Sb4Te3Se3 in #8, (001) biaxial strain, ε = -2.25%
functional: LDA
volume: 27.6 Å³ per atom